First-principles data

* Tl3CrS3 in P2_1/m, no. 11: r2SCAN+rVV10 average Tl Bader charge 0.51 e, average Cr Bader charge 1.41 e, average S Bader charge -0.99 e
* Nb2WZn in P4/mmm, no. 123: r2SCAN meta-GGA average Nb Bader charge 0.72 e, average W Bader charge -0.75 e, average Zn Bader charge -0.69 e
* TaV2O6 in Amm2, no. 38: r2SCAN+U average Ta Bader charge 3.04 e, average V Bader charge 2.12 e, average O Bader charge -1.21 e
* Mn2NiPtSb2 in R3m: r2SCAN meta-GGA average Mn Bader charge 0.88 e, average Ni Bader charge -0.59 e, average Pt Bader charge -1.32 e, average Sb Bader charge 0.08 e
* TiVIn2 in P4/mmm, no. 123: r2SCAN meta-GGA average Ti Bader charge 0.83 e, average V Bader charge 0.57 e, average In Bader charge -0.70 e
* Ba4Bi3ZnO12 in Im-3m, no. 229: r2SCAN meta-GGA average Ba Bader charge 1.61 e, average Bi Bader charge 2.45 e, average Zn Bader charge 1.40 e, average O Bader charge -1.27 e
* Mn5FeGe3 in P6_3/mcm, no. 193: r2SCAN meta-GGA average Mn Bader charge 0.45 e, average Fe Bader charge 0.05 e, average Ge Bader charge -0.76 e
* CsCaYBr6 in P-31c, no. 163: r2SCAN+rVV10 average Cs Bader charge 0.88 e, average Ca Bader charge 1.56 e, average Y Bader charge 2.10 e, average Br Bader charge -0.76 e
* La6PdZn5 in Cmmm: r2SCAN meta-GGA average La Bader charge 1.18 e, average Pd Bader charge -1.62 e, average Zn Bader charge -1.09 e
* CaMg2Se3 in Immm, no. 71: r2SCAN meta-GGA average Ca Bader charge 1.48 e, average Mg Bader charge 1.69 e, average Se Bader charge -1.62 e
* Sr2PbSi3O9 in P-1, no. 2: r2SCAN meta-GGA average Sr Bader charge 1.67 e, average Pb Bader charge 1.43 e, average Si Bader charge 3.31 e, average O Bader charge -1.63 e
* K3NpV2S6 in C2/m, no. 12: r2SCAN meta-GGA average K Bader charge 0.80 e, average Np Bader charge 1.99 e, average V Bader charge 1.48 e, average S Bader charge -1.22 e
* ordered Ba0.5Ca0.5 in P4/nmm, no. 129: r2SCAN meta-GGA average Ba Bader charge 0.37 e, average Ca Bader charge -0.37 e
* La2SnSe in I41/amd: r2SCAN+rVV10 average La Bader charge 1.55 e, average Sn Bader charge -1.68 e, average Se Bader charge -1.41 e
* Y2ThRu3 in P-3m1: r2SCAN meta-GGA average Y Bader charge 1.55 e, average Th Bader charge 1.31 e, average Ru Bader charge -1.47 e
* Cd3O2Cl2 in P2_1/c, no. 14: r2SCAN meta-GGA average Cd Bader charge 1.25 e, average O Bader charge -1.19 e, average Cl Bader charge -0.69 e
* NaAuThTe3 in Cmcm, no. 63: r2SCAN+rVV10 average Na Bader charge 0.87 e, average Au Bader charge -0.49 e, average Th Bader charge 2.03 e, average Te Bader charge -0.80 e
* ScRh5Ga4 in P4/mmm: r2SCAN meta-GGA average Sc Bader charge 1.55 e, average Rh Bader charge -0.81 e, average Ga Bader charge 0.63 e
* Cs2RbOCl in Cmcm, no. 63: r2SCAN+rVV10 average Cs Bader charge 0.77 e, average Rb Bader charge 0.80 e, average O Bader charge -1.48 e, average Cl Bader charge -0.85 e
* La6CSe5 in C2/m, no. 12: r2SCAN+rVV10 average La Bader charge 1.57 e, average C Bader charge -2.16 e, average Se Bader charge -1.45 e
* SrZn3Al2 in Cmcm, no. 63: r2SCAN meta-GGA average Sr Bader charge 1.34 e, average Zn Bader charge -0.95 e, average Al Bader charge 0.75 e
* Ba2Pd2Zn3 in C2/m, no. 12: r2SCAN meta-GGA average Ba Bader charge 1.12 e, average Pd Bader charge -0.93 e, average Zn Bader charge -0.12 e
* LiFeSiO4 in Pc, no. 7: r2SCAN+U average Li Bader charge 0.90 e, average Fe Bader charge 1.89 e, average Si Bader charge 3.31 e, average O Bader charge -1.52 e
* pentlandite Co8FeS8: r2SCAN meta-GGA average Co Bader charge 0.50 e, average Fe Bader charge 0.78 e, average S Bader charge -0.59 e